cubic potassium phosphide (KP6) (space group Pm-3m); r²SCAN+D3(BJ) (remark: doubtful); average DOS within approximately ±0.2 eV of the Fermi level: 0.289 states/eV per atom
monoclinic Ta-W compound Ta7W (space group C2/m), +4.5% shear strain between [010] and [001]; DFT (r2SCAN); average DOS within approximately ±0.2 eV of the Fermi level: 1.083 states/eV per atom; energy relative to the unstrained structure: 7.762 meV/atom; shearing stress: 3.017 GPa
cubic Nb-Ni-Au compound Nb6NiAu (space group Pm-3); r²SCAN+rVV10; average DOS within approximately ±0.2 eV of the Fermi level: 1.257 states/eV per atom
Sr2MnNbO6 (space group Fm-3m), started as Fm-3m; AM05; average DOS within approximately ±0.2 eV of the Fermi level: 0.271 states/eV per atom; spin polarization P close to the Fermi level: 31.20 %; maximum local spin moment: 2.963 μ_B
tetragonal W-Ru-Ag compound W2RuAg (space group P4/mmm); DFT (PBEsol); average DOS within approximately ±0.2 eV of the Fermi level: 0.603 states/eV per atom; average electron speed at the Fermi level: 4.642 10⁵ m/s; G_Hill: 126.1 GPa; Young's modulus E in the Hill approximation: 329.4 GPa; elastic constant C11: 374.0 GPa; elastic constant C12: 276.6 GPa
Co3Ni4 (space group I4/mmm), +2.4% uniaxial strain along [001]; DFT (PBEsol); average DOS within approximately ±0.2 eV of the Fermi level: 1.097 states/eV per atom; spin polarization P close to the Fermi level: -71.39 %; maximum local spin moment: 1.672 μ_B; energy relative to the unstrained structure: 3.695 meV/atom; stress along the uniaxial loading direction (positive for tension): 5.095 GPa
monoclinic iron silver copper oxide (FeAg2CuO4) (space group P2/m), +2.25% shear strain between [010] and [001]; DFT (r2SCAN); average DOS within approximately ±0.2 eV of the Fermi level: 0.190 states/eV per atom; spin polarization P close to the Fermi level: -21.72 %; maximum local spin moment: 1.741 μ_B
rhombohedral LaNiO3, +3% biaxial strain in the (0001) plane; DFT (r2SCAN); average DOS within approximately ±0.2 eV of the Fermi level: 0.336 states/eV per atom; energy relative to the unstrained structure: 19.42 meV/atom; ⟨σ_∥⟩ (tension positive): 9.030 GPa